Task: estimate the PBEsol (partly with r²SCAN force constants) + T-matrix and Boltzmann transport result for a Nb_C center in 3C-silicon carbide (charge +1, Nb relaxed off the site, no free-carrier scattering, 1e20 defects/cm³) (remark: the same calculation in r2SCAN missed its lab check on dopants that give free carriers; the defect's scattering is probably a little low; may not be converged in the phonon mesh; from a small supercell, whose images affect the defect strongly).
Answer: reduction in lattice thermal conductivity at room temperature 70 % and 1/κ_defective − 1/κ_pristine at room temperature 4.7 m K/kW

Q: What does PBEsol (partly with r²SCAN force constants) + T-matrix and Boltzmann transport give for substitutional vanadium in carbon (Fd-3m) (charge -1, 2 unpaired electrons, no free-carrier scattering, 1e20 defects/cm³) (remark: the same calculation in r2SCAN missed its lab check on dopants that give free carriers; leaves out scattering by the defect's spin or reorientation; from a small supercell, whose images affect the defect strongly)?
A: The reduction in lattice thermal conductivity at room temperature is 76 % and the 1/κ_defective − 1/κ_pristine at room temperature is 1.4 m K/kW.